GeSb2Se4, atomically thin sheet by r2SCAN+rVV10 => mean distance to the nearest neighbour 2.764 Å, height between the outermost atoms 10.52 Å, lattice constant a 3.965 Å, mean distance from the Sb site to its 6 nearest neighbours 2.882 Å
orthorhombic LiCdCl3 (lithium cadmium chloride) (space group Cmc21), on the lattice of LiZnCl3 by r2SCAN+D3(BJ) => mean distance to the nearest neighbour 2.398 Å, mean distance from the Cd site to its 4 nearest neighbours 2.456 Å
La2Pt8P (space group Amm2), +2.4% uniaxial strain along [100], other dimensions held by r2SCAN => mean distance to the nearest neighbour 2.583 Å, shortest distance from P to its first shell of neighbours 2.235 Å, longest distance from P to its first shell of neighbours 2.474 Å
monoclinic LaAg5Se4 (lanthanum silver selenide) (space group C2/m), on the lattice of LaAg5S4 by r2SCAN => mean distance to the nearest neighbour 2.576 Å, mean distance from the Se site to its first shell of neighbours 2.664 Å
trigonal Ge2Te3 (space group P-31m), +1.5% uniaxial strain along [0001], other dimensions held by r2SCAN+rVV10 => mean distance to the nearest neighbour 2.619 Å, shortest distance from Ge to its first shell of neighbours 2.419 Å, longest distance from Ge to its first shell of neighbours 2.935 Å
hexagonal Nb4MgC2As (space group P-6m2), on the lattice of Nb4ZnC2As by r2SCAN => mean distance to the nearest neighbour 2.328 Å, mean distance from the Mg site to its 6 nearest neighbours 2.947 Å
orthorhombic ordered Ge1.5Si1.5C2 (space group Imm2), +0.75% shear strain between [010] and [100] by r2SCAN => mean distance to the nearest neighbour 1.958 Å, shortest distance from C to its first shell of neighbours 1.924 Å, longest distance from C to its first shell of neighbours 2.009 Å
orthorhombic FeTi2Si2 (iron titanium silicide) (space group Immm), +4.5% shear strain between [001] and [010] by r2SCAN => mean distance to the nearest neighbour 2.365 Å, shortest distance from Si to its first shell of neighbours 2.234 Å, longest distance from Si to its first shell of neighbours 2.701 Å
rhombohedral ordered Mg0.2Hg0.4Zn0.4Se (space group R3m), on the lattice of CdHg2Zn2Se5 by r2SCAN => mean distance to the nearest neighbour 2.554 Å, mean distance from the Mg site to its 4 nearest neighbours 2.579 Å
tetragonal Au4MnSe4 (gold manganese selenide) (space group I-42m), on the lattice of Au4MnTe4 by r2SCAN => mean distance to the nearest neighbour 2.587 Å, mean distance from the Se site to its 5 nearest neighbours 2.731 Å
monoclinic ordered Nb0.5Ta0.5S1.75Te0.25 (space group Pm), on the lattice of Nb2Re2S7Te by r2SCAN+D3(BJ) => mean distance to the nearest neighbour 2.461 Å, mean distance from the Ta site to its 6 nearest neighbours 2.470 Å
zinc-blende CdSe, +2.4% biaxial strain in the (110) plane, other dimensions held by HSE06 => mean distance to the nearest neighbour 2.699 Å, shortest distance from Se to its first shell of neighbours 2.699 Å, longest distance from Se to its first shell of neighbours 2.712 Å
ordered HfSe0.75Te1.25, atomically thin sheet, +1.5% biaxial strain in its plane by r2SCAN => mean distance to the nearest neighbour 2.768 Å, height between the outermost atoms 3.582 Å, shortest distance from Se to its first shell of neighbours 2.671 Å, longest distance from Se to its first shell of neighbours 2.688 Å
tetragonal ordered Nb2W2.5Mo0.5 (space group P4/mmm), -2.4% uniaxial strain along [100], other dimensions held by r2SCAN => mean distance to the nearest neighbour 2.754 Å, shortest distance from W to its first shell of neighbours 2.730 Å, longest distance from W to its first shell of neighbours 3.248 Å
monoclinic TlRbLi2TeSe (space group Pm), +3% biaxial strain in the (001) plane, other dimensions held by PBEsol => mean distance to the nearest neighbour 2.896 Å, shortest distance from Te to its first shell of neighbours 2.771 Å, longest distance from Te to its first shell of neighbours 2.910 Å
rhombohedral Nb3Cr3Ge2 (niobium chromium germanide) (space group R32), on the lattice of V3Cr3Ge2 by r2SCAN => mean distance to the nearest neighbour 2.370 Å, mean distance from the Nb site to its 14 nearest neighbours 2.697 Å
tetragonal ordered Ba0.5Sr0.5Co2C2 (space group I422), on the lattice of SrCaCo4C4 by r2SCAN => mean distance to the nearest neighbour 2.034 Å, mean distance from the Ba site to its 16 nearest neighbours 3.097 Å
cubic CoNi3Se4 (cobalt nickel selenide) (space group P-43m), -1.5% biaxial strain in the (110) plane, other dimensions held by PBEsol => mean distance to the nearest neighbour 2.281 Å, shortest distance from Se to its first shell of neighbours 2.271 Å, longest distance from Se to its first shell of neighbours 2.344 Å
monoclinic Co-Cu-Al compound Co2Cu4Al (space group C2/m), -3% biaxial strain in the (001) plane, other dimensions held by PBEsol => mean distance to the nearest neighbour 2.383 Å, shortest distance from Co to its first shell of neighbours 2.328 Å, longest distance from Co to its first shell of neighbours 2.682 Å
orthorhombic PbTaNO2 (space group Imma), on the lattice of BaTaNO2 by HSE06 => mean distance to the nearest neighbour 2.205 Å, mean distance from the Pb site to its 12 nearest neighbours 2.896 Å
monoclinic Y2Mn2Ga2B (yttrium manganese gallium boride) (space group C2/m), +1% biaxial strain in the (100) plane, other dimensions held by r2SCAN => mean distance to the nearest neighbour 2.299 Å, shortest distance from Ga to its first shell of neighbours 2.457 Å, longest distance from Ga to its first shell of neighbours 2.604 Å
KErO2 (space group R-3m), +1.6% uniaxial strain along [0001], other dimensions held by PBEsol (remark: doubtful: the cells may be in different spin or electronic states, so their differences needn't come from the stated change) => mean distance to the nearest neighbour 2.406 Å, shortest distance from K to its first shell of neighbours 2.785 Å, longest distance from K to its first shell of neighbours 2.785 Å
NaFeS2 (space group I-42d), on the lattice of AgFeS2 by HSE06 => mean distance to the nearest neighbour 2.320 Å, mean distance from the Na site to its 4 nearest neighbours 2.627 Å
Cs2Ca2PAs (space group P4mm), on the lattice of Cs2Sr2PAs by HSE06 => mean distance to the nearest neighbour 3.290 Å, mean distance from the Ca site to its 4 nearest neighbours 3.014 Å